Formula, System, Method, Remark, Result
"atomically adsorbed iodine on Cl-covered NbSi₂(101̄2) (Si-terminated, initial Cl coverage 9.1 per nm²)", surface cell area 1.53 nm², RPBE//rev-vdW-DF2, "the same calculation in rev-vdW-DF2 missed its lab check on clean surfaces; the surface itself rearranges; the layer rearranges into a higher form than its reference, and a lower one may exist; the layer has a lower arrangement that the search missed; the search may have missed a lower arrangement of the layer; may include a further rebuilding of the surface", energy of adsorption (negative = exothermic) -0.78 eV; change in E_ads with respect to the pristine surface (positive = less strongly bound) 1.47 eV
ZnEt2 adsorbed on bare rutile GeO2(110), "molecular adsorption, coverage 0.93 nm⁻²", HSE06-D3//r2SCAN+rVV10, "not checked against measurements; depends on the slab's thickness; at best metastable, as a reacted form is lower in r2SCAN+rVV10", "adsorption energy, defined as E(adsorbate/surface) − E(surface) − E(free adsorbate) -1.13 eV"
Mo(CH₂CHCH₂)₄ on O-precovered Mo(110) (11.4 O/nm²), surface cell area 1.75 nm², r2SCAN+rVV10//rev-vdW-DF2, the same calculation in rev-vdW-DF2 missed its lab check on clean surfaces; the layer has a lower arrangement that the search missed, energy of adsorption (negative = exothermic) -1.34 eV
"pyridine adsorbed on Ge(100)-(2×1), with one SH and one H on each dimer, and every SH on the same side of the row", "molecular adsorption, coverage 0.78 nm⁻²", rev-vdW-DF2//r2SCAN+rVV10, "not checked against measurements; at best metastable, as a reacted form is lower in r2SCAN+rVV10", "adsorption energy, defined as E(adsorbate/surface) − E(surface) − E(free adsorbate) -0.56 eV"
Si₂Cl₆ on unpassivated hexagonal La₂O₃(0001), "molecular adsorption, coverage 0.83 nm⁻²", r2SCAN+rVV10, "not checked against measurements; at best metastable, as a reacted form is lower in r2SCAN+rVV10", "adsorption energy, defined as E(adsorbate/surface) − E(surface) − E(free adsorbate) -2.15 eV"
NH₃ on O-precovered Ru(0001) (13.8 O/nm²), surface cell area 1.02 nm², RPBE//rev-vdW-DF2, the same calculation in rev-vdW-DF2 missed its lab check on clean surfaces, energy of adsorption (negative = exothermic) 0.14 eV; change in E_ads with respect to the pristine surface (positive = less strongly bound) 0.79 eV
"trisilylamine adsorbed on fluorinated bixbyite Y2O3(111), with 3.1 bridging F per nm²", "molecular adsorption, coverage 0.52 nm⁻²", rev-vdW-DF2//r2SCAN+rVV10, not checked against measurements, "adsorption energy, defined as E(adsorbate/surface) − E(surface) − E(free adsorbate) -1.16 eV"
TiF₄ on Si-terminated C54 TiSi₂(111) with preadsorbed N(CH₃)₂ (3.7 nm⁻²), surface cell area 1.36 nm², rev-vdW-DF2, this method missed its lab check on clean surfaces, energy of adsorption (negative = exothermic) -0.36 eV; change in E_ads with respect to the pristine surface (positive = less strongly bound) -0.14 eV
Al(CH₃)₂Cl on the mixed aluminum/ruthenium-terminated RuAl (110) surface, -, r2SCAN+rVV10//rev-vdW-DF2, "the same calculation in rev-vdW-DF2 missed its lab check; some starts fell apart, so it may be short-lived; the slab's lower magnetic state isn't used", "energy of adsorption (negative = exothermic) -2.24 eV; formation energy taking Al(s), CH₄(g), HCl(g) and H₂(g) as the reference states -2.01 eV"
CHCNH₂ on the mixed cobalt/silicon-terminated CoSi₂ (110) surface, -, rev-vdW-DF2, this method missed its lab check, "energy of adsorption (negative = exothermic) -2.92 eV; E_form (ref. CH₄(g), NH₃(g), H₂(g)) 2.17 eV"
atomic I adsorbed on Si-terminated MnP-type RhSi(011) (axes b < a < c) precovered with 8.8 I per nm², surface cell area 1.58 nm², optB88-vdW//rev-vdW-DF2, "the same calculation in rev-vdW-DF2 missed its lab check on clean surfaces; the layer rearranges into a higher form than its reference, and a lower one may exist", energy of adsorption (negative = exothermic) -1.04 eV; change in E_ads with respect to the pristine surface (positive = less strongly bound) 1.50 eV
C₂H₂ on Rh(100), -, r2SCAN+rVV10//rev-vdW-DF2, the same calculation in rev-vdW-DF2 missed its lab check, energy of adsorption (negative = exothermic) -3.66 eV; ΔE_f [CH₄(g)/H₂(g) reference] 1.25 eV
"MeOH adsorbed on GaN(0001), with three Cl for every four top Ga atoms", "molecular adsorption, coverage 0.95 nm⁻²", RPBE-D3//r2SCAN+rVV10, "not checked against measurements; the slab has an unscreened polarization field; at best metastable, as a reacted form is lower in r2SCAN+rVV10", "adsorption energy, defined as E(adsorbate/surface) − E(surface) − E(free adsorbate) -0.26 eV"
TiBr4 adsorbed on Al-terminated Al3Ti(110) precovered with 3.6 CH3CH(CH2)CH3 per nm², 1.4 nm² cell, optB88-vdW//rev-vdW-DF2, the same calculation in rev-vdW-DF2 missed its lab check on clean surfaces; the program warned about an electronic state; an adsorbed state may be short-lived, energy of adsorption (negative = exothermic) -0.91 eV
F₂ on the bare (110) surface of rutile TiO₂, "molecular adsorption, coverage 0.87 nm⁻²", HSE06-D3//r2SCAN+rVV10, "not checked against measurements; depends on the slab's thickness; at best metastable, as a reacted form is lower in r2SCAN+rVV10", "adsorption energy, defined as E(adsorbate/surface) − E(surface) − E(free adsorbate) -0.05 eV"
"ZnEt2 adsorbed on fluorinated α-Al2O3(1-102), with 8.2 terminal F and 8.2 bridging F per nm²", "molecular adsorption, coverage 0.82 nm⁻²", rev-vdW-DF2//r2SCAN+rVV10, "not checked against measurements; the surface is metastable, as it has a lower form; at best metastable, as a reacted form is lower in r2SCAN+rVV10", "adsorption energy, defined as E(adsorbate/surface) − E(surface) − E(free adsorbate) -0.37 eV"
"BCl₃/a-Si₃N₄ (4.3 F nm⁻², 4.3 NH nm⁻²)", "molecular adsorption, coverage 0.86 nm⁻²", HSE06-D3//r2SCAN+rVV10, "not checked against measurements; one small patch, and a learned potential made the glass; the surface is metastable, as it has a lower form", "adsorption energy, defined as E(adsorbate/surface) − E(surface) − E(free adsorbate) -1.16 eV"
TaCl₅ adsorbed on silicon-terminated TaSi₂(101̄2) after deposition of 11.8 at./nm² of silicon, surface cell area 1.53 nm², RPBE//rev-vdW-DF2, the same calculation in rev-vdW-DF2 missed its lab check on clean surfaces; a ligand has nearly left the adsorbed molecule, energy of adsorption (negative = exothermic) -0.01 eV
"W(NtBu)2(NMe2)2 adsorbed on 4H-SiC(0001), with one H on each top Si atom", "molecular adsorption, coverage 0.64 nm⁻²", RPBE-D3//r2SCAN+rVV10, not checked against measurements, "adsorption energy, defined as E(adsorbate/surface) − E(surface) − E(free adsorbate) -0.68 eV"
H2O2 adsorbed on Ir(111) precovered with 7.8 Cl per nm², 1.03 nm² cell, RPBE//rev-vdW-DF2, "the same calculation in rev-vdW-DF2 missed its lab check on clean surfaces; the layer rearranges into a higher form than its reference, and a lower one may exist; the search may have missed a lower arrangement of the layer", energy of adsorption (negative = exothermic) 0.26 eV; change in E_ads with respect to the pristine surface (positive = less strongly bound) 0.33 eV
SiCl3I adsorbed on Si-terminated Mo5Si3(110), -, optB88-vdW//rev-vdW-DF2, the same calculation in rev-vdW-DF2 missed its lab check, "energy of adsorption (negative = exothermic) -0.69 eV; formation energy referenced to gas-phase HCl, SiH₄, HI and H₂ -3.78 eV"
CH₄ adsorbed on the Al-terminated Al₃Ta(110) surface pre-covered by 17.9 Ta nm⁻², surface cell area 1.4 nm², optB88-vdW//rev-vdW-DF2, the same calculation in rev-vdW-DF2 missed its lab check on clean surfaces, energy of adsorption (negative = exothermic) -0.31 eV
Si₂Cl₆ on an initially clean (110) surface of In₀.₅Ga₀.₅As, "molecular adsorption, coverage 0.69 nm⁻²", HSE06-D3//r2SCAN+rVV10, "the same calculation in r2SCAN+rVV10 missed its lab check; the alloy is an ordered stand-in; at best metastable, as a reacted form is lower in r2SCAN+rVV10", "adsorption energy, defined as E(adsorbate/surface) − E(surface) − E(free adsorbate) -1.31 eV"
"Mo(CO)₆ on the chlorinated monoclinic HfO₂(1̄11) slab, terminal Cl at 2.3 nm⁻² and bridging Cl at 6.9 nm⁻²", "molecular adsorption, coverage 0.76 nm⁻²", rev-vdW-DF2//r2SCAN+rVV10, not checked against measurements, "adsorption energy, defined as E(adsorbate/surface) − E(surface) − E(free adsorbate) -0.39 eV"